Simulation summary

| compound | space group | system | method | remark | result |
|---|---|---|---|---|---|
| OH-terminated β-Ga2O3(010) with 5.8 terminal OH/nm² plus 5.8 bridging OH/nm² | - | reaction O-In(acac)2* + H2O → O-In(OH)(acac)* + Hacac (co-reactant's ligand exchange; following O-H* + In(acac)3 → O-In(acac)2* + Hacac; the grafted In is bonded to one O and two OH of the surface), periodic surface cell, 1.37 nm² | transition-state theory on ωB97M-V//r2SCAN+rVV10 | r2SCAN+rVV10 missed its lab check on barriers; a higher saddle may lie on the way; a lower path may exist; the barrier may be largely the molecule's release from another site; the reference surface relaxed to a lower form | log rate (base 10, s⁻¹ per free site) with the gas at 1 Torr as the initial state, at 200 °C -6.9; log rate (base 10, s⁻¹ per free site) with the gas at 1 Torr as the initial state, at 300 °C -5.4; log rate (base 10, s⁻¹ per free site) with the gas at 1 Torr as the initial state, at 400 °C -4.3; log10 of the surface reaction rate constant in s⁻¹, starting from the adsorbed state, at 100 °C -9.1; log10 of the surface reaction rate constant in s⁻¹, starting from the adsorbed state, at 200 °C -4.5; log10 of the surface reaction rate constant in s⁻¹, starting from the adsorbed state, at 300 °C -1.4 |
| 4H-SiC | P63mc | F on C's site next to vanadium (V, which isn't a vacancy) on Si's site, 4H polytype, charge +2, spin 1, on the hexagonal site of C and the quasi-cubic site of Si, about C1 symmetry, nucleus: C with 3 Si at 1.86 to 1.87 Å and 1 V at 2.03 Å, 2.03 Å from the atom with the most spin | HSE06 | - | A_iso(¹³C) -15.2 MHz; dipolar ¹³C hyperfine coupling constant T (A∥ = a_iso + 2T) -0.45 MHz; Voronoi spin population of the atom -0.012 electrons; site-projected net spin of s character (PAW sphere) -0.005 electrons; site-projected net spin of p character (PAW sphere) -0.023 electrons |
| hydroxylated (-111)-oriented monoclinic HfO2 surface with 2.3 × 10¹⁴ terminal and 2.3 × 10¹⁴ bridging OH per cm² | - | band of the Ru-C stretch of CH bonded to two C and Ru (mixed with the antisymmetric Hf-O stretch of O bonded to three Hf and Ru; symmetric Hf-O stretch of O bonded to two Hf and Ru; one mode per cell) at the reacting site after the step O-H* + RuCp2 → O-Ru(C5H5)* + CpH, supercell cross-section 1.3 nm² | PBEsol | such values missed their lab check in r2SCAN+rVV10; the product may have lower forms; less sure, as it couples to atoms that were held | ω_harm 441 cm-1 |
| cubic Y2O3 | Ia-3 | Zn on Y's site, on the Y site with 6 O neighbours at a mean 2.28 Å, net spin 1 μB at charge 0 and 0 μB at charge -1 | HISS + one-dimensional multiphonon theory with HSE06 coupling | the same atoms are lower as another defect; the host also self-traps holes; from an extrapolated curve; near or past the s-wave limit, so it only shows fast capture; such values missed their lab check badly, and real capture can be far faster | direct nonradiative multiphonon hole capture cross section at room temperature, initial charge state -1 1.5e-14 cm² |
| amorphous In-Ga-Zn oxide (In:Ga:Zn = 10:1:1) | - | O atom (bonded to 2 In and 1 Ga; 2.91 Å from the defect) at an O vacancy holding one H (charge -1; as H on metal; the missing O was bonded to 3 In; nearest metals In at 1.8 Å, In at 2.2 Å, In at 2.2 Å, In at 2.9 Å and In at 3.6 Å) | HSE06 on r2SCAN geometries | such values missed their lab check; a learned potential made the glass; it may ionize in a larger cell; metals trap two of the electrons, and in HSE06 such forms are almost never as stable as charge +1 | ¹⁷O QCC (C_Q) 4.37 MHz |
| m-zirconia | - | (Cl_O + Nb_Zr) complex, energetically preferred configuration in each charge state | HSE06 | the supercell may bias an open shell's anisotropy; not checked against measurements | lowest of the three principal elastic dipole components, charge -1, Fermi level pinned to the VBM (positive = lattice dilation) -0.3 eV; intermediate principal component of the defect elastic dipole in charge state -1, Fermi energy at the valence-band maximum, positive for a defect that expands the host 8.0 eV; most positive principal value of the elastic dipole tensor for charge state -1, Fermi level pinned at the VBM (positive for an expansive defect) 17.1 eV |
| beta-silicon nitride | - | (B_Si + Mg_Si) complex, 0 charge state, S = 1/2, symmetry close to C1 | HSE06 | - | total spin-up minus spin-down population of the B atoms 0.00 electrons; total spin-up minus spin-down population of the Mg atoms 0.00 electrons; total spin-up minus spin-down population of the N atoms 0.95 electrons; total spin-up minus spin-down population of the Si atoms 0.05 electrons |
| decomposition of surface-bound (CH3)2NNH2 to surface-bound CH3N(CH2)NH2 and H on Mo(110) with 10.7 coadsorbed F atoms per nm² | - | cell cross-section 1.12 nm^2 | harmonic transition-state theory on RPBE//rev-vdW-DF2 | the layer has a lower arrangement that the search missed; the barrier may be too high, as the path starts above the reactants' lowest state; the layer rearranges into a higher form than its reference, and a lower one may exist; any barrier to entering the layer is left out; may be too fast, as any rise to the separated fragments isn't counted | common logarithm of the reaction probability per surface collision from the gas phase at 300 °C, layer blocking not included -6.6 |
| hydrogen-terminated silicon (100)-(2×1) with one hydrogen atom at each end of every dimer | - | band of the scissor of CH2 bonded to C and N (mixed with the antisymmetric deformation of CH3 bonded to C; one mode per cell) at the reacting site after the step Si-H* + Hf(NEtMe)4 → Si-NEtMe* + HfH(NEtMe)3, supercell cross-section 1.2 nm² | rev-vdW-DF2 | not checked against measurements; the product may have lower forms | I_IR per cell (E ⊥ surface) 0.3 km/mol |
| one H2 molecule + free-standing holey graphene (ten-atom vacancy of two fused rings, 8 rim atoms each decorated with a single H) | - | - | RPBE-D3(0) on r2SCAN+rVV10 geometries | r2SCAN+rVV10 missed its lab check on the few such cases measured; partly strain, at r2SCAN+rVV10's lattice constant; only a gas that has settled in a well meets a barrier | energy of the penetration transition state with respect to the free gas -0.099 eV |
| one Y atom on free-standing monolayer 1H-MoSe2 with two neighbouring empty Se columns | - | - | rev-vdW-DF2 on r2SCAN+rVV10 geometries | the same calculation in r2SCAN+rVV10 missed its lab check | binding energy at the most stable site, relative to the free atom (positive = bound) 5.93 eV; most favourable site energy, adatom on the perfect sheet taken as zero -3.89 eV |
| t-phase HfO2 (P42/nmc) with 6.25% Sr (cation-site basis) and 3.12% compensating O vacancies (O-site basis) | - | Hf30Sr2O62 SQS supercell, one configuration, matched to the polar phase's (111) plane at 0% biaxial strain, own lowest-energy orientation | HSE06 on r2SCAN+rVV10 geometries | the same calculation in r2SCAN+rVV10 missed its lab check; the tetragonal cell is distorted, and is tetragonal only on average | energy relative to the polar orthorhombic Pca2_1 film -20.8 meV per formula unit |